Relaxed structures from a DFT study of Cd on Al's site at the Al core of the 90° Shockley partial in AlSb (F-43m)

They can include metastable forms and reference structures, such as a clean host or a free molecule. Learned potentials proposed many of the starting structures, and made any amorphous part.

The defect in the dipole's cell (Al287CdSb288, charge -1), relaxed in r2SCAN:
576
Lattice="21.3824 -21.4636 0.0156 23.9224 21.4636 -0.0279 0 0 17.4789" pbc="T T T"
Sb 22.258 -18.341 0.018
Al 24.757 -17.441 0.018
Sb 17.072 -14.751 0.02
Sb 24.641 -14.764 0.011
Al 19.6 -13.854 0.02
Sb 11.96 -11.182 0.027
Sb 19.563 -11.171 0.013
Al 22.09 -10.281 0.01
Sb 22.123 -7.601 0.008
Al 32.108 -6.783 0.017
Al 9.365 -6.689 0.021
Al 17.089 -6.687 0.001
Al 24.647 -6.702 0.003
Sb 32.144 -4.125 0.006
Sb 39.449 -4.086 0.013
Sb 9.274 -4.015 0.027
Sb 24.776 -4.022 0
Al 4.182 -3.123 0.019
Al 19.783 -3.123 -0.002
Al 39.07 0.404 0.002
Al 1.26 0.452 0.019
Sb 8.336 3.122 0.004
Sb 23.026 3.125 -0.005
Sb 38.585 3.075 0.023
Sb 15.644 3.277 0
Al 25.565 4.034 -0.005
Al 41.104 4.029 0.005
Al 18.134 4.091 0.009
Sb 33.331 6.643 0.032
Sb 18.209 6.747 0.009
Sb 25.688 6.71 0
Al 20.708 7.626 0.002
Al 28.226 7.593 0.005
Al 35.877 7.569 0.012
Sb 13.218 10.27 -0.011
Sb 20.729 10.293 0.006
Sb 28.264 10.274 0.003
Al 15.721 11.139 0.026
Al 23.232 11.193 -0.002
Al 30.797 11.164 0.016
Sb 30.766 13.848 0.002
Sb 23.19 13.868 -0.004
Al 18.17 14.715 0.002
Al 25.701 14.762 -0.006
Sb 25.589 17.438 -0.013
Al 20.529 18.328 -0.005
Sb 3.821 -0.451 0.073
Al 8.676 0.433 0.12
Al 33.313 3.935 0.077
Sb 15.687 13.795 0.066
Al 34.64 -3.283 0.16
Al 15.079 0.692 0.325
Sb 35.048 -0.697 0.541
Al 12.745 0.677 1.476
Sb 13.339 -3.92 2.047
Al 13.268 -6.617 2.131
Sb 37.78 -0.553 2.113
Sb 31.306 -0.503 2.132
Al 26.466 0.462 2.103
Sb 11.948 3.192 2.086
Al 7.074 4.08 2.147
Al 9.473 7.659 2.141
Sb 18.492 -18.328 2.204
Al 21.003 -17.426 2.205
Sb 20.878 -14.75 2.199
Sb 28.37 -14.722 2.176
Al 15.757 -13.894 2.205
Al 23.39 -13.859 2.194
Sb 15.751 -11.189 2.193
Sb 23.344 -11.183 2.191
Sb 30.827 -11.158 2.176
Al 18.291 -10.28 2.2
Al 25.853 -10.282 2.189
Al 33.35 -10.346 2.185
Al 10.697 -10.241 2.216
Sb 33.338 -7.702 2.185
Sb 18.329 -7.589 2.202
Sb 25.875 -7.609 2.187
Sb 10.71 -7.528 2.203
Al 20.873 -6.701 2.194
Al 28.386 -6.723 2.18
Sb 5.492 -4.002 2.214
Sb 21.005 -4.02 2.196
Sb 28.481 -4.047 2.177
Al 30.992 -3.179 2.187
Al 38.243 -3.168 2.208
Al 15.974 -3.067 2.165
Al 23.55 -3.112 2.181
Al 8.017 -3.048 2.245
Sb 16.548 -0.445 2.247
Sb 23.901 -0.445 2.16
Al 19.041 0.446 2.214
Al 42.812 0.466 2.164
Sb 4.613 3.118 2.191
Sb 19.303 3.121 2.191
Sb 26.838 3.127 2.167
Al 37.2 3.873 2.21
Al 21.81 4.03 2.188
Al 29.421 3.991 2.174
Al 14.396 4.162 2.159
Sb 37.139 6.6 2.189
Sb 21.93 6.706 2.187
Sb 29.508 6.682 2.182
Sb 14.459 6.803 2.19
Al 16.97 7.62 2.194
Al 24.443 7.615 2.186
Al 32.066 7.555 2.226
Sb 16.977 10.275 2.206
Sb 24.484 10.293 2.186
Sb 32.093 10.264 2.2
Al 19.471 11.176 2.19
Al 27.005 11.191 2.186
Sb 19.426 13.843 2.189
Sb 26.978 13.872 2.183
Al 21.92 14.75 2.182
Al 29.503 14.779 2.189
Sb 21.801 17.42 2.172
Al 24.29 18.33 2.168
Sb 23.956 21.003 2.164
Al 35.826 -6.818 2.284
Al 5.087 0.459 2.265
Sb 34.548 3.012 2.301
Sb 35.797 -4.17 2.367
Sb 7.668 -0.377 2.43
Al 33.787 0.423 2.563
Sb 12.808 -0.409 3.979
Al 39.05 0.444 4.248
Sb 14.512 -7.535 4.35
Sb 32.093 -4.249 4.35
Al 12.174 -3.004 4.275
Sb 27.573 -0.455 4.335
Sb 41.609 -0.454 4.346
Al 30.082 0.454 4.265
Sb 15.563 3.117 4.32
Al 10.744 4.133 4.287
Sb 10.725 6.788 4.305
Sb 22.257 -18.335 4.392
Al 24.756 -17.432 4.391
Sb 17.081 -14.755 4.382
Sb 24.632 -14.761 4.383
Al 19.607 -13.857 4.383
Al 27.13 -13.864 4.375
Sb 11.963 -11.194 4.392
Sb 19.57 -11.177 4.378
Sb 27.078 -11.197 4.373
Al 22.095 -10.286 4.376
Al 29.578 -10.313 4.364
Al 14.491 -10.242 4.372
Sb 29.571 -7.662 4.367
Sb 22.128 -7.608 4.373
Al 32.093 -6.881 4.367
Al 17.072 -6.661 4.387
Al 24.647 -6.704 4.37
Al 9.456 -6.545 4.391
Sb 39.48 -4.077 4.387
Sb 17.172 -3.971 4.397
Sb 24.769 -4.028 4.365
Sb 9.488 -3.811 4.393
Al 4.142 -3.136 4.385
Al 19.76 -3.106 4.382
Al 27.29 -3.127 4.359
Sb 3.766 -0.466 4.382
Sb 20.154 -0.445 4.448
Al 15.301 0.429 4.421
Al 1.247 0.459 4.368
Al 22.708 0.458 4.385
Sb 23.048 3.126 4.367
Sb 30.668 3.087 4.386
Sb 38.592 3.102 4.379
Sb 8.25 3.263 4.363
Al 18.063 4.013 4.367
Al 25.585 4.034 4.356
Al 41.118 4.03 4.358
Sb 33.328 6.625 4.434
Sb 18.174 6.688 4.375
Sb 25.707 6.717 4.363
Al 20.678 7.59 4.369
Al 28.244 7.612 4.362
Al 35.878 7.555 4.376
Al 13.22 7.653 4.369
Sb 13.212 10.3 4.373
Sb 20.711 10.262 4.369
Sb 28.294 10.304 4.365
Al 15.729 11.129 4.395
Al 23.215 11.173 4.37
Al 30.831 11.22 4.374
Sb 15.711 13.777 4.426
Sb 23.175 13.848 4.367
Sb 30.841 13.927 4.365
Al 18.183 14.721 4.38
Al 25.683 14.746 4.365
Sb 25.56 17.419 4.357
Al 20.557 18.338 4.36
Al 33.303 3.912 4.486
Al 34.524 -3.301 4.554
Al 8.827 0.67 4.681
Sb 34.047 -0.678 5.067
Al 11.183 0.657 5.771
Sb 31.384 -0.66 6.297
Sb 11.918 3.167 6.447
Sb 30.833 -11.172 6.544
Sb 28.447 -4.084 6.549
Sb 13.318 -3.897 6.545
Al 30.964 -3.284 6.521
Sb 37.963 -0.492 6.47
Al 26.437 0.482 6.539
Al 42.84 0.469 6.521
Al 14.412 4.042 6.514
Al 21.8 4.018 6.548
Al 29.385 4.029 6.543
Sb 14.44 6.711 6.533
Al 9.485 7.633 6.503
Al 24.441 7.601 6.548
Sb 26.967 13.854 6.547
Al 29.49 14.755 6.543
Sb 21.809 17.419 6.546
Al 24.298 18.333 6.548
Sb 23.995 21.012 6.546
Sb 18.478 -18.33 6.58
Al 20.994 -17.43 6.581
Sb 20.869 -14.753 6.574
Sb 28.368 -14.715 6.575
Al 23.384 -13.863 6.571
Al 15.805 -13.85 6.567
Sb 15.777 -11.163 6.55
Sb 23.336 -11.187 6.566
Al 18.312 -10.271 6.563
Al 25.845 -10.289 6.557
Al 33.343 -10.319 6.572
Al 10.699 -10.244 6.573
Sb 33.336 -7.67 6.576
Sb 18.348 -7.59 6.557
Sb 25.862 -7.619 6.558
Sb 10.71 -7.531 6.57
Al 35.844 -6.833 6.624
Al 20.887 -6.703 6.559
Al 28.374 -6.747 6.553
Al 13.261 -6.606 6.55
Sb 5.468 -4.033 6.559
Sb 21.019 -4.027 6.554
Al 38.236 -3.175 6.559
Al 7.981 -3.067 6.554
Al 23.56 -3.118 6.553
Al 15.931 -3.038 6.605
Sb 23.916 -0.452 6.567
Sb 7.377 -0.445 6.633
Al 4.891 0.45 6.6
Al 18.849 0.453 6.622
Sb 4.606 3.127 6.564
Sb 19.28 3.113 6.555
Sb 26.819 3.143 6.552
Al 37.297 4.011 6.579
Al 7.074 4.088 6.573
Sb 21.923 6.697 6.553
Sb 29.495 6.711 6.556
Sb 37.199 6.697 6.562
Al 16.944 7.586 6.559
Al 32.049 7.587 6.588
Sb 16.966 10.249 6.576
Sb 24.479 10.28 6.552
Sb 32.088 10.287 6.565
Al 19.467 11.146 6.555
Al 27.002 11.174 6.55
Sb 19.436 13.811 6.551
Al 21.922 14.745 6.554
Sb 35.816 -4.183 6.681
Sb 34.755 3.077 6.678
Sb 16.25 -0.369 6.768
Al 35.513 0.49 6.956
Sb 11.136 -0.449 8.262
Al 11.797 -3.042 8.628
Al 39.158 0.439 8.634
Al 30.342 0.453 8.583
Al 10.76 4.11 8.643
Al 27.13 -13.82 8.749
Sb 27.095 -11.155 8.744
Al 14.502 -10.273 8.738
Al 29.605 -10.276 8.728
Sb 14.544 -7.583 8.707
Sb 29.622 -7.609 8.736
Al 17.093 -6.691 8.745
Al 24.649 -6.7 8.745
Sb 32.195 -4.073 8.745
Sb 39.477 -4.121 8.726
Sb 17.221 -4.013 8.744
Sb 24.777 -4.02 8.742
Al 19.786 -3.125 8.744
Al 27.304 -3.11 8.728
Sb 41.67 -0.466 8.715
Sb 27.747 -0.449 8.655
Al 22.68 0.462 8.732
Sb 8.317 3.122 8.722
Sb 23.026 3.127 8.741
Sb 30.7 3.11 8.7
Sb 15.649 3.271 8.732
Al 25.565 4.037 8.736
Al 41.119 4.037 8.746
Al 18.138 4.09 8.741
Sb 18.206 6.745 8.745
Sb 25.688 6.713 8.74
Sb 10.718 6.763 8.682
Al 13.225 7.608 8.716
Al 20.706 7.624 8.74
Al 28.226 7.596 8.744
Al 35.876 7.573 8.743
Sb 13.216 10.258 8.722
Sb 20.726 10.29 8.745
Sb 28.265 10.278 8.742
Al 23.231 11.187 8.738
Sb 23.188 13.86 8.739
Sb 30.77 13.855 8.737
Al 18.185 14.683 8.732
Al 25.698 14.754 8.736
Sb 25.583 17.429 8.732
Al 20.55 18.316 8.732
Sb 22.26 -18.336 8.768
Al 24.758 -17.432 8.765
Sb 24.642 -14.755 8.755
Sb 17.076 -14.747 8.761
Al 19.604 -13.851 8.761
Sb 11.961 -11.181 8.763
Sb 19.565 -11.169 8.756
Al 22.092 -10.279 8.752
Sb 22.125 -7.599 8.751
Al 9.372 -6.68 8.756
Al 32.135 -6.748 8.753
Sb 9.279 -4.002 8.751
Al 4.173 -3.129 8.758
Sb 3.789 -0.461 8.832
Sb 20.153 -0.463 8.753
Al 8.66 0.434 8.77
Al 1.252 0.456 8.79
Sb 38.595 3.086 8.763
Al 33.313 3.94 8.806
Sb 33.33 6.646 8.766
Al 15.721 11.126 8.761
Al 30.799 11.169 8.752
Sb 15.693 13.784 8.799
Al 34.72 -3.278 8.919
Al 15.111 0.681 9.026
Sb 35.26 -0.667 9.416
Al 12.733 0.675 10.054
Sb 37.878 -0.657 10.698
Sb 13.321 -3.921 10.757
Sb 31.322 -0.498 10.839
Al 26.467 0.465 10.847
Sb 11.959 3.171 10.797
Sb 20.878 -14.748 10.943
Sb 28.377 -14.73 10.915
Al 15.757 -13.891 10.945
Al 23.391 -13.857 10.938
Sb 15.751 -11.188 10.936
Sb 23.346 -11.181 10.932
Sb 30.83 -11.172 10.907
Al 33.349 -10.353 10.919
Al 18.29 -10.28 10.942
Al 25.855 -10.279 10.932
Sb 33.336 -7.708 10.92
Sb 18.329 -7.59 10.947
Sb 25.88 -7.606 10.927
Sb 10.708 -7.533 10.937
Al 20.872 -6.702 10.937
Al 28.392 -6.718 10.918
Al 13.264 -6.619 10.854
Sb 21.004 -4.02 10.943
Sb 28.489 -4.042 10.911
Al 38.258 -3.298 10.932
Al 31.002 -3.174 10.924
Al 15.954 -3.063 10.904
Al 23.548 -3.112 10.922
Sb 23.904 -0.445 10.911
Al 42.8 0.472 10.924
Sb 4.627 3.117 10.932
Sb 19.29 3.121 10.933
Sb 26.836 3.129 10.908
Al 37.187 3.89 10.938
Al 21.801 4.029 10.93
Al 29.42 3.991 10.914
Al 7.093 4.07 10.887
Al 14.398 4.159 10.888
Sb 37.136 6.611 10.924
Sb 21.924 6.706 10.928
Sb 29.507 6.682 10.921
Sb 14.456 6.8 10.924
Al 9.483 7.641 10.865
Al 16.968 7.614 10.931
Al 24.439 7.612 10.927
Sb 16.976 10.269 10.944
Sb 24.481 10.29 10.927
Sb 32.091 10.266 10.936
Al 19.471 11.169 10.932
Al 27.003 11.186 10.927
Sb 19.427 13.837 10.935
Sb 26.975 13.867 10.925
Al 21.92 14.744 10.925
Al 29.501 14.77 10.926
Sb 21.8 17.417 10.921
Al 24.29 18.328 10.915
Sb 23.944 21.001 10.932
Sb 18.495 -18.324 10.95
Al 21.008 -17.422 10.952
Al 10.696 -10.243 10.951
Al 35.832 -6.859 11.026
Sb 5.485 -4.013 10.951
Al 8.014 -3.082 10.975
Sb 16.501 -0.435 11.012
Al 19.007 0.448 10.965
Al 5.081 0.457 10.988
Sb 34.535 3.035 11.042
Al 32.063 7.559 10.96
Sb 35.795 -4.211 11.133
Sb 7.667 -0.409 11.084
Al 33.784 0.449 11.319
Sb 12.672 -0.437 12.535
Al 12.15 -3.022 12.988
Sb 41.488 -0.46 13.042
Al 30.106 0.447 12.997
Al 38.895 0.446 13.025
Al 10.804 4.123 13.034
Sb 10.729 6.779 13.033
Sb 22.267 -18.337 13.134
Al 24.768 -17.435 13.132
Sb 17.07 -14.76 13.124
Sb 24.637 -14.764 13.123
Al 19.599 -13.862 13.124
Al 27.138 -13.872 13.116
Sb 11.961 -11.191 13.13
Sb 19.566 -11.182 13.119
Sb 27.08 -11.205 13.112
Al 22.092 -10.289 13.116
Al 29.582 -10.324 13.098
Al 14.487 -10.233 13.111
Sb 29.571 -7.671 13.102
Sb 22.127 -7.611 13.113
Sb 14.503 -7.522 13.085
Al 32.091 -6.891 13.105
Al 17.065 -6.654 13.127
Al 24.647 -6.705 13.108
Al 9.45 -6.566 13.127
Sb 32.084 -4.257 13.086
Sb 17.156 -3.964 13.138
Sb 24.771 -4.029 13.101
Sb 9.479 -3.838 13.124
Al 4.15 -3.139 13.128
Al 19.748 -3.103 13.122
Al 27.292 -3.126 13.092
Sb 3.793 -0.466 13.13
Sb 27.591 -0.455 13.067
Al 15.161 0.442 13.145
Al 1.259 0.458 13.121
Al 22.693 0.457 13.128
Sb 15.534 3.124 13.067
Sb 23.04 3.125 13.108
Sb 30.667 3.086 13.124
Sb 38.563 3.11 13.109
Sb 8.303 3.252 13.1
Al 18.043 4.009 13.108
Al 25.58 4.032 13.097
Al 41.107 4.024 13.097
Sb 18.168 6.686 13.116
Sb 25.704 6.713 13.104
Al 20.673 7.589 13.111
Al 28.242 7.607 13.103
Al 35.875 7.559 13.117
Al 13.223 7.652 13.107
Sb 13.21 10.298 13.108
Sb 20.709 10.264 13.114
Sb 28.291 10.298 13.106
Al 15.73 11.116 13.136
Al 23.214 11.173 13.112
Al 30.828 11.212 13.115
Sb 23.175 13.849 13.111
Sb 30.835 13.917 13.104
Al 18.179 14.708 13.129
Al 25.685 14.746 13.107
Sb 25.564 17.421 13.102
Al 20.538 18.336 13.098
Sb 39.468 -4.088 13.159
Sb 20.131 -0.441 13.193
Al 33.291 3.934 13.23
Sb 33.323 6.64 13.171
Sb 15.709 13.762 13.175
Al 34.51 -3.307 13.304
Al 8.772 0.638 13.303
Sb 34.002 -0.683 13.774
Cd 11.268 0.604 14.674
Sb 31.372 -0.678 15.046
Al 42.755 0.455 15.246
Sb 11.943 3.26 15.235
Al 9.495 7.624 15.239
Sb 18.466 -18.335 15.314
Al 20.987 -17.438 15.315
Sb 20.864 -14.76 15.312
Sb 28.381 -14.735 15.311
Al 23.38 -13.871 15.308
Al 15.799 -13.846 15.31
Sb 15.771 -11.157 15.29
Sb 23.333 -11.194 15.304
Sb 30.832 -11.182 15.281
Al 18.308 -10.27 15.302
Al 25.842 -10.296 15.293
Al 33.341 -10.327 15.311
Al 10.698 -10.246 15.316
Sb 33.326 -7.681 15.316
Sb 18.345 -7.589 15.293
Sb 25.857 -7.626 15.294
Sb 10.707 -7.534 15.312
Al 28.369 -6.758 15.289
Al 20.885 -6.703 15.296
Al 13.251 -6.588 15.287
Sb 28.433 -4.094 15.284
Sb 5.479 -4.029 15.302
Sb 21.017 -4.027 15.289
Sb 13.29 -3.876 15.287
Al 30.949 -3.305 15.262
Al 38.197 -3.166 15.322
Al 8.004 -3.089 15.296
Al 23.56 -3.119 15.289
Al 15.903 -3.027 15.342
Sb 23.924 -0.455 15.298
Sb 37.874 -0.488 15.266
Al 4.96 0.453 15.328
Al 26.45 0.477 15.274
Sb 4.627 3.124 15.3
Sb 19.263 3.112 15.295
Sb 26.82 3.139 15.29
Al 21.789 4.015 15.287
Al 29.386 4.024 15.287
Al 37.279 4.008 15.331
Al 7.103 4.064 15.32
Al 14.422 4.093 15.269
Sb 21.919 6.696 15.293
Sb 29.496 6.706 15.296
Sb 37.194 6.696 15.302
Sb 14.458 6.751 15.279
Al 16.959 7.608 15.303
Al 24.438 7.6 15.288
Al 32.048 7.587 15.334
Sb 16.975 10.265 15.322
Sb 24.48 10.279 15.292
Sb 32.086 10.286 15.307
Al 19.472 11.162 15.3
Al 27.003 11.174 15.29
Sb 19.432 13.828 15.306
Sb 26.971 13.855 15.287
Al 21.918 14.757 15.293
Al 29.495 14.755 15.285
Sb 21.798 17.433 15.288
Al 24.291 18.34 15.285
Sb 23.945 21.015 15.267
Al 35.832 -6.842 15.366
Sb 35.788 -4.197 15.429
Sb 7.48 -0.444 15.384
Al 18.79 0.457 15.352
Sb 34.734 3.094 15.409
Sb 16.163 -0.35 15.494
Al 35.395 0.49 15.686
Sb 11.134 -0.497 17.245
Al 30.355 0.445 17.342
Sb 14.536 -7.569 17.447
Al 11.795 -3.068 17.423
Sb 27.755 -0.454 17.395
Sb 30.701 3.105 17.443
Al 10.767 4.154 17.408
Sb 10.714 6.798 17.444
Al 27.13 -13.832 17.48
Sb 27.086 -11.169 17.479
Al 14.498 -10.263 17.479
Al 29.595 -10.296 17.465
Sb 29.599 -7.635 17.476
Sb 17.217 -4.009 17.47
Al 27.303 -3.114 17.469
Sb 20.145 -0.46 17.463
Sb 41.612 -0.462 17.46
Al 22.677 0.46 17.455
Al 13.227 7.621 17.463
